DFT results

Ta2Sn (I4/mmm), (001) surface, 9.0 Å film / r2SCAN / average DOS within approximately ±0.2 eV of the Fermi level: 0.796 states/eV per atom
(11-20)-oriented hexagonal Cu3Ni2Pt surface (P-6m2, hexagonal), 3.9 Å thick layer / PBEsol / average DOS within approximately ±0.2 eV of the Fermi level: 1.102 states/eV per atom / degree of spin polarisation around EF: -51.17 % / maximum spin magnetic moment on a single atom: 0.654 Bohr magnetons
(101)-oriented tetragonal Ir2BaB2 surface (I4/mmm, tetragonal), 7.4 Å thick layer / r2SCAN / average DOS within approximately ±0.2 eV of the Fermi level: 0.450 states/eV per atom
cubic SnCuRhMg (F-43m, cubic) / r2SCAN / average DOS within approximately ±0.2 eV of the Fermi level: 0.386 states/eV per atom / average Fermi velocity: 8.405 10⁵ m/s
tetragonal YMg4Ca5 (P4/mmm, tetragonal) / PBEsol / average DOS within approximately ±0.2 eV of the Fermi level: 1.185 states/eV per atom / modulus of rigidity (Hill average): 11.71 GPa / aggregate Young's modulus Y (VRH): 30.60 GPa / elastic stiffness c11: 33.42 GPa / elastic stiffness c12: 21.50 GPa / elastic stiffness c13: 24.78 GPa
(001)-oriented tetragonal CoHf2N2 surface (I4/mmm, tetragonal), 5.8 Å thick layer / r2SCAN / average DOS within approximately ±0.2 eV of the Fermi level: 0.223 states/eV per atom / maximum spin magnetic moment on a single atom: 1.127 Bohr magnetons
SrPtAuSn2 (P4/nmm) / BLYP (remark: doubtful) / average DOS within approximately ±0.2 eV of the Fermi level: 0.399 states/eV per atom
orthorhombic RhIr (Pmmn, orthorhombic) / r2SCAN / average DOS within approximately ±0.2 eV of the Fermi level: 1.051 states/eV per atom